Calculated properties

1. near-interface hydrogen interstitial in HfO<sub>2</sub>/SiO<sub>2</sub>/strained Si<sub>0.75</sub>Ge<sub>0.25</sub>(001) (lattice-matched in plane to Si), bottom (001) Si<sub>0.75</sub>Ge<sub>0.25</sub>/SiO<sub>2</sub> interface #4, site 6.6 Å into Si<sub>0.75</sub>Ge<sub>0.25</sub>, 2-fold coordinated to Si at q = +1, 1-fold to Si at q = -1: TASK (remark: one site in one model; shallow levels aren't counted) q(E<sub>F</sub> = E<sub>VBM</sub>), Si<sub>0.75</sub>Ge<sub>0.25</sub> 1 e, q(E<sub>F</sub> = E<sub>CBM</sub>), Si<sub>0.75</sub>Ge<sub>0.25</sub> -1 e